First-principles data

Mn2Pd5Au (space group Pbam, orthorhombic) was studied in r2SCAN, where its Mn spin moment magnitude (with SOC) equals 4.18 μB, its Pd spin moment magnitude (with SOC) equals 0.15 μB and its total spin moment (SOC included) equals 9.18 μB per formula unit. Within r2SCAN+U, Ba3Fe2NpO9 (space group P-3m1, trigonal) is found to have a Fe spin moment magnitude (with SOC) of 3.87 μB and a Np spin moment magnitude (with SOC) of 1.13 μB.